First-principles data

Formula  Symmetry  Case  Functional  Remark  Result
2H-SnS₂  P-3m1  biaxially strained by -3% in the (0001) plane  PET-MAD-S 1.6+D3(BJ) (machine-learned potential)  -  strain-induced change in total energy 22.69 meV atom⁻¹; average in-plane stress (tensile positive) -5.455 GPa
Pb₃SnSeTe₃  P4/mmm  biaxially strained by +1% in the (001) plane  optB88-vdW  -  strain-induced change in total energy 2.395 meV atom⁻¹; average in-plane stress (tensile positive) 1.078 GPa
MgTe  R-3m  -3% uniaxial deformation along [11-20]  r²SCAN+D4  -  strain-induced change in total energy 3.654 meV atom⁻¹; axial stress under uniaxial loading (tensile positive) -1.191 GPa
orthorhombic BaSi2  Pnma  +1.5% uniaxial strain along [001], other dimensions held  GGA-PBEsol  -  strain-induced change in total energy 1.214 meV atom⁻¹; axial stress under uniaxial loading (tensile positive) 0.920 GPa
face-centered cubic Au  -  biaxially strained by -3% in the (111) plane  HSE  doubtful  strain-induced change in total energy 20.13 meV atom⁻¹
rutile HfO₂  P4₂/mnm  biaxially strained by -2% in the (001) plane  r²SCAN  -  strain-induced change in total energy 13.03 meV atom⁻¹; average in-plane stress (tensile positive) -8.370 GPa
BeZnSeTe  Pmm2  +3.6% uniaxial deformation along [001]  r²SCAN  -  strain-induced change in total energy 6.161 meV atom⁻¹; axial stress under uniaxial loading (tensile positive) 2.499 GPa
TaMnIrAl  F-43m  -0.75% uniaxial strain along [111]  GGA-PBEsol  -  strain-induced change in total energy 0.893 meV atom⁻¹; axial stress under uniaxial loading (tensile positive) -2.672 GPa
LuScTe₂BrCl  Pmm2  biaxially strained by +3% in the (001) plane  r²SCAN+D3(BJ)  -  strain-induced change in total energy 16.56 meV atom⁻¹; average in-plane stress (tensile positive) 2.689 GPa
CuBiOTe  P4/nmm  +0.75% uniaxial strain along [100]  PET-MAD-S 1.6 (machine-learned potential)  -  strain-induced change in total energy 0.318 meV atom⁻¹; axial stress under uniaxial loading (tensile positive) 0.691 GPa
ordered Cd₀.₅Zn₀.₅Te  R3m  applied [1-100]–[0001] shear of +4.5%  GGA-PBEsol  -  strain-induced change in total energy 3.031 meV atom⁻¹; τ_shear 0.686 GPa
pyrite-type ZnO₂  -  biaxially strained by +1% in the (110) plane  GGA-PBEsol  -  strain-induced change in total energy 1.541 meV atom⁻¹; average in-plane stress (tensile positive) 2.551 GPa
zircon-type LuPO₄  I4₁/amd  +3% uniaxial deformation along [001]  GGA-PBEsol  -  strain-induced change in total energy 9.192 meV atom⁻¹; axial stress under uniaxial loading (tensile positive) 8.331 GPa
ilmenite-type CdSnO₃  -  +1.5% uniaxial deformation along [11-20]  MACE-MPA-0 (machine-learned potential)  -  strain-induced change in total energy 1.491 meV atom⁻¹; axial stress under uniaxial loading (tensile positive) 2.389 GPa
K₂AgIrCl₆  P-3m1  +1% uniaxial deformation along [1-100]  MACE-MPA-0 (machine-learned potential)  -  strain-induced change in total energy 0.156 meV atom⁻¹; axial stress under uniaxial loading (tensile positive) 0.176 GPa
Pb₂CdSn₂S₅  R-3m  biaxially strained by -1.5% in the (0001) plane  r²SCAN  -  strain-induced change in total energy 3.239 meV atom⁻¹; average in-plane stress (tensile positive) -1.426 GPa